Computed values

Compound; Case; Functional; Remark; Activation enthalpy at 298 K (from separated reactants, singlet path) [kJ/mol]
gas-phase reaction NH3 + Si(CH3)(OSiH3)3 → CH4 + Si(NH2)(OSiH3)3; "second reactant: a molecular model of a methyl; surface modeled: a low-k organosilicate"; PBE0-D3(BJ)//ωB97X-D3(BJ); not checked against measurements; 194.0